Calculated properties

crystal  space group  functional  remark  result
Tl2NiMnO6  P21/c  DFT (PBE)  -  volumetric mass density 9.10 g/cm³; E<sub>compound</sub> − E<sub>competing</sub> phases 128 meV/atom; energy of cohesion 4.07 eV/atom
VMoCl6  Fdd2  r2SCAN+U+rVV10  -  volume per atom 24 A^3/atom
K3FeTe2O9  P-1  r2SCAN meta-GGA  the magnetic order is undecided  maximum atomic magnetic moment μ<sub>max</sub> 3.74 Bohr magnetons; saturation magnetisation μ_0M_s 0.00 T; energy gain of the FM state over the most stable alternative spin configuration -134 meV per magnetic atom
ZnTe  P6422  HSE06 with spin-orbit coupling  -  HSE06 direct–fundamental gap difference including SOC 0.03 eV; spin–orbit lowering of the HSE06 gap E<sub>g</sub> 0.16 eV
Ir<sub>2</sub>BaGeAs  No. 107  r2SCAN meta-GGA  -  E<sub>f</sub> -0.7 eV/atom
Eu3Bi2S6  C2/m  r2SCAN+rVV10  the magnetic order is undecided  maximum atomic magnetic moment μ<sub>max</sub> 6.79 Bohr magnetons; saturation magnetisation μ_0M_s 0.00 T; spin polarization ratio at the Fermi energy (absolute value) 0.0 %; energy gain of the FM state over the most stable alternative spin configuration -1 meV per magnetic atom
Pd<sub>3</sub>CaGe<sub>2</sub>  No. 74  r2SCAN meta-GGA  -  volume per atom 18 A^3/atom
TlLuHgSe3  Cmcm  rev-vdW-DF2  -  volumetric mass density 8.31 g/cm³; E<sub>compound</sub> − E<sub>competing</sub> phases 50 meV/atom